Simulation summary

Calculations on an O atom (bonded to 2 Ga and 1 Zn; 2.66 Å from the defect) at an O vacancy holding one H (charge -1; as H on metal; the missing O was bonded to 3 In and 1 Ga; nearest metals Ga at 1.8 Å, In at 2.2 Å, In at 2.4 Å, In at 2.5 Å and Ga at 3.4 Å) in amorphous In-Ga-Zn oxide (In:Ga:Zn = 2:1:2) with HSE06 on r²SCAN geometries (remark: such values missed their lab check; a learned potential made the glass; it may ionize in a larger cell; metals trap two of the electrons, and in HSE06 such forms are almost never as stable as charge +1) yield a C_Q(¹⁷O) of 4.76 MHz.